Calculated properties

O interstitial in amorphous In-Ga-Zn-O (In:Ga:Zn = 3:2:1), at a site where it rests at charge 0 as a peroxide ion, with O bonded to Ga at 1.94 Å, Ga at 2.00 Å, and O bonded to Zn at 1.97 Å, Zn at 2.35 Å, Fermi level at the conduction band minimum, against ½O2 / HSE06 (relaxed in HSE06) (remark: a learned potential made the glass; not checked against measurements, and a related check on crystals missed; one site in one model) / defect formation energy, q = 0 1.17 eV / defect formation energy, q = -1 0.45 eV / defect formation energy, q = -2 -0.60 eV
W (110), bare, reaction HfCl4 → HfCl3* + Cl* at a full inhibitor layer of (dimethylamino)dimethyl(octyl)silane (bound by SiMe2(nOct)(NMe2) → SiC11H26N* + CH3*; 1.3 per nm²), A = 1.48 nm² per cell / rev-vdW-DF2//r2SCAN+rVV10 (remark: not checked against measurements; from a constrained structure, not a true saddle; the top may be a constrained point on the way into the layer) / TS energy relative to separated reactants 0.09 eV / ΔETS, inhibited minus uninhibited surface, each at its best site 2.71 eV
the reaction Rh(EtCp)(CO)* → Rh(CO)* + (EtCp)* on Rh(111) / RPBE//rev-vdW-DF2 (remark: DFT didn't follow the whole path) / intrinsic activation energy of the surface step, from the adsorbed reactant 0.82 eV
SiO2 on relaxed Si0.75Ge0.25(001), model's 4 Si atoms bonded to two O and two Si in the Si0.75Ge0.25 in a stack / PBEsol on HSE06 geometries (remark: atoms' shifts narrowly missed their lab check; one small model of the interface; the alloy is an ordered stand-in; the frozen core made Si's shifts 12% too large in test molecules) / mean initial-state Si 2p BE shift vs. the mean line inside the Si₀.₇₅Ge₀.₂₅ 0.60 eV / lowest value of the initial-state Si 2p core-level shift (CLS) with the mean line inside the Si₀.₇₅Ge₀.₂₅ set to zero 0.49 eV / maximum silicon 2p binding-energy shift neglecting final-state relaxation, relative to the Si₀.₇₅Ge₀.₂₅-interior mean 0.69 eV
one Mo atom on free-standing monolayer 1H-MoS₂ with one S vacancy in the top face, under 4% biaxial tensile strain, adsorbed from above / r2SCAN+rVV10 (remark: this method missed its lab check) / h above the central plane of the sheet 1.84 Å
baddeleyite-type HfO₂, phosphorus on the oxygen site, threefold-coordinated O site, charge state +5, P relaxed off-site into an interstitial–vacancy-like configuration, free-carrier scattering neglected, defect concentration 1×10²⁰ cm⁻³, lattice parameters a < b < c / PBEsol (partly with r2SCAN force constants) + T-matrix and Boltzmann transport (remark: the same calculation in r2SCAN missed its lab check on dopants that give free carriers; the defect's scattering is probably a little low; the host's anharmonic force constants fit less well than usual) / lattice thermal conductivity along the a axis at room temperature 8.69 W/mK / lattice thermal conductivity along the b axis at room temperature 9.65 W/mK / κ_lat normal to the ab plane at room temperature 7.71 W/mK
homogeneous gas-phase silylation step SiCl₄ + SiHCl₃ → Si₂Cl₆ + HCl / PW6B95-D3(BJ)//ωB97X-D3(BJ) (remark: not checked against measurements) / reaction enthalpy ΔHr (298 K) 87.1 kJ/mol
gas-phase dissociation GeMe3(dmae) → GeMe3 + dmae, dmae: 2-dimethylaminoethoxo / r2SCAN-D4//ωB97X-D3(BJ) (remark: not checked against measurements) / BDE(0 K) 3.55 eV
clean NiSi(010) slab (Miller indices referred to the Pnma cell with b shortest), C atom (in C8H13Pt; bonded to 3 H and Pt; C-Pt 2.07 Å) of reacted Pt(MeCp)Me3 (split into C8H13Pt (on Si) and CH3 (on Si)), at a coverage of 0.89/nm² / r2SCAN ΔSCF on r2SCAN+rVV10 geometries (remark: its lab check passed, but had no case like this; the thin slab distorts; the surface is metastable, as it has a lower form; other products may be lower) / C 1s binding energy (referenced to the Fermi level, calibrated to one measured line) 283.96 eV
gas-phase reaction AuMe3(PMe3) → AuMe2(PMe3) + Me / a collision-limit estimate on ωB97M-V//PBE0-D3(BJ) (remark: not checked against measurements) / log10 of the upper-bound first-order rate constant (s⁻¹) in the high-pressure limit at 200 °C -7.4 / log10 of the upper-bound first-order rate constant (s⁻¹) in the high-pressure limit at 300 °C -2.8 / log10 of the upper-bound first-order rate constant (s⁻¹) in the high-pressure limit at 400 °C 0.5
a-InGaZnO (In:Ga:Zn = 5:1:3), O atom (bonded to 3 In and 1 Zn; to 3 In without the defect; 3.72 Å from the defect) at an O vacancy (charge 0; the missing O was bonded to 3 In; nearest metals In at 2.0 Å, Zn at 2.2 Å, In at 2.4 Å, In at 2.5 Å and In at 2.9 Å) / LAK on r2SCAN geometries (remark: such values missed their lab check; a learned potential made the glass; the structure isn't a minimum in HSE06; it may ionize in a larger cell) / ¹⁷O NMR quadrupolar coupling parameter C_Q -2.75 MHz
gaseous SiHFBr, name: bromofluorosilyl radical / ωB97X-D3(BJ) / E_ZPE 0.322 eV
amorphous In-Ga-Zn oxide (In:Ga:Zn = 1:1:2), Zn atom (bonded to 4 O; 3.69 Å from the defect) at interstitial H (charge -1; as a hydroxyl; nearest metals Ga at 2.4 Å, In at 2.7 Å, In at 2.8 Å, Zn at 3.0 Å and In at 3.0 Å) / HSE06 on r2SCAN geometries (remark: such values missed their lab check; a learned potential made the glass; it may ionize in a larger cell; metals trap two of the electrons, and in HSE06 such forms are almost never as stable as charge +1; includes a lasting rearrangement of the glass) / ⁶⁷Zn NMR quadrupolar coupling parameter C_Q 22.3 MHz
gaseous GaH2(NHMe), name: dihydrido(methylamido)gallium / binary-encounter-Bethe (BEB) theory on Hartree-Fock orbitals with an ωB97M-V threshold (remark: not checked against measurements) / total electron-impact ionization cross section Q_ion(10 eV) 0.168 Å² / total electron-impact ionization cross section Q_ion(12 eV) 0.526 Å² / total electron-impact ionization cross section Q_ion(15 eV) 1.48 Å² / total electron-impact ionization cross section Q_ion(20 eV) 3.44 Å² / total electron-impact ionization cross section Q_ion(30 eV) 6.22 Å² / total electron-impact ionization cross section Q_ion(50 eV) 8.49 Å²
α-Al₂O₃, ruthenium on the aluminum site, lowest-energy configuration for each charge state / r²SCAN (remark: not checked against measurements) / defect relaxation volume in charge state +1 at EF = E_VBM 6.4 Å^3 / relaxation volume (charge state +1, electron reservoir at the CBM) 14.3 Å^3
amorphous SiO₂ with 4.1 OH/nm², reaction O-H* + Hf(MeCp)2Me(OMe) → O-Hf(MeCp)2(OMe)* + CH4 (Hf(MeCp)2Me(OMe) = methoxo(methyl)bis(methylcyclopentadienyl)hafnium) at a full inhibitor layer of butylphosphonic acid (bound by BuPO3H2 + OH* → PC4H10O3* + H2O; 3.4 per nm²), 1.45 nm² supercell, gas pressure 10 Pa / transition-state theory on optB88-vdW//r2SCAN+rVV10 (remark: not checked against measurements; from a constrained structure, not a true saddle; one patch of a glass that a learned potential made; the final products' energy is unknown; the slab has a lower form; with estimated vibrations) / log10 of the net rate per site in s⁻¹ at 150 °C, ignoring competing reactions -44.1 / log10 of the net rate per site in s⁻¹ at 250 °C, ignoring competing reactions -36.4 / log10 of the net rate per site in s⁻¹ at 350 °C, ignoring competing reactions -31.1